the calcium magnesium selenide CaMgSe2 (R3m, #160) was studied in HSE06, where its calculated smallest direct gap equals 3.369 eV and its hole mass (harmonic mean over directions) equals 0.417 m_e.
the potassium tantalum niobium oxide K2TaNb5O16 (P1, #1) was studied in PBEsol (remark: doubtful: the cell isn't fully relaxed), where its transverse speed of sound in a polycrystal equals 3.017 km/s and its elastic Debye temperature equals 424.9 K.
the Pt-Ag-Au compound Pt8AgAu (P2/m, #10) was studied in PBEsol, where its density of states within about 0.2 eV of the Fermi level equals 1.388 states/eV per atom, its shear modulus (Hill average) equals 62.98 GPa, its Young's modulus (Hill average) equals 174.5 GPa, its Poisson's ratio (Hill average) equals 0.385, its longitudinal speed of sound in a polycrystal equals 4.086 km/s and its transverse speed of sound in a polycrystal equals 1.765 km/s.
the zirconium sulfide ZrS2 (R-3m, #166) (ε_biax = +1% in the (0001) plane) was studied in r2SCAN+D3(BJ), where its calculated smallest direct gap equals 1.726 eV.
Pb3Si5Ge8 (R3m, #160) was studied in PET-OMAD-S (machine-learned potential), where its volume equals 24.7 Å³ per atom.
Al2CuAsS2 (I-4m2, #119) was studied in PBEsol (remark: doubtful), where its static dielectric constant equals 10.0.
Within PBEsol+D3(BJ), the La-Cu-Al-Ga compound LaCuAl2Ga (I4mm, #107) (ε_biax = +3% in the (001) plane) is found to have a volume of 18.9 Å³ per atom.
L12 Pt3Cr (+1.5% biaxial (001) strain at constant perpendicular cell length) was studied in r²SCAN, where its mean distance to the nearest neighbour equals 2.776 Å, its shortest distance from Cr to its first shell of neighbours equals 2.776 Å and its longest distance from Cr to its first shell of neighbours equals 2.796 Å.
Within r²SCAN, the scandium titanium nitride Sc2TiN3 (Immm, #71) (lattice parameters set to Sc2ZrN3 values) is found to have a mean distance to the nearest neighbour of 2.233 Å and a mean distance from the Ti site to its 6 nearest neighbours of 2.225 Å.
HfTiC (Pmn21) was studied in HSE06, where its density of states within about 0.2 eV of the Fermi level equals 0.423 states/eV per atom.
Within TM, ordered Si0.5Ge0.125Sn0.375 (R3m, #160) (ε_biax = +2% in the (0001) plane) is found to have a density of states within about 0.2 eV of the Fermi level of 0.149 states/eV per atom.
Within GFN1-xTB (tight binding), TiO2-II (Pbcn, #60) (uniaxial ε_[010] = +2.4%, ε⊥ = 0) is found to have an energy relative to the unstrained cell of 3.426 meV/atom and a uniaxial stress, positive in tension of 4.882 GPa.
Within PBEsol, Si5C (I-4m2, #119) (ε_biax = +0.75% in the (001) plane) is found to have a volume of 16.5 Å³ per atom.
Sr4SbTe2Cl (I4/mmm, #139) (ε_biax = +1.2% in the (100) plane) was studied in PBEsol, where its volume equals 35.6 Å³ per atom.
Within GW (G0W0@HSE06), NaMgAs (P4/nmm) is found to have a calculated band gap of 2.30 eV.
Na2Rh (Fm-3m) (at 1 GPa) was studied in CHGNet 0.3.0 (machine-learned potential), where its volume equals 25.2 Å³ per atom.